## HgZn2Mg3S6 in P3m1, trigonal
B3PW91 results
calculated VBM–CBM gap: 2.58 eV

## Zn3HfLi2 in P4/mmm, tetragonal
r²SCAN+SOC results
mean atomic volume: 15.4 Å3/atom

## Sc2S2Se in Immm, orthorhombic
DFT-LDA results
lowest q = 0 optical phonon frequency ν_opt (minus sign if imaginary): 70.69 cm^-1

## Lu2BaAs2 in I4/mmm, tetragonal
HSE06 hybrid DFT results
lowest q = 0 optical phonon frequency ν_opt (minus sign if imaginary): 38.74 cm^-1

## Bi2Ca3 in P-3m1, trigonal
HSE06 hybrid DFT results
calculated lowest direct bandgap: 0.826 eV

## CuNiSn4 in P4/mmm
DFT (PBEsol) results
calculated VBM–CBM gap: 0.00 eV

## MgGeP2O8 in C2/m, -2% uniaxial strain along [001]
DFT (PBEsol) results
calculated VBM–CBM gap: 3.39 eV

## Ca3Sr2Ba in P4/mmm, tetragonal
PET-MAD-S 1.6 (machine-learned potential) results
Hill shear modulus: 5.65 GPa
Young's modulus (Voigt–Reuss–Hill average): 14.77 GPa
elastic modulus C11: 14.16 GPa
elastic modulus C12: 11.61 GPa
elastic modulus C13: 12.49 GPa
elastic modulus C33: 14.37 GPa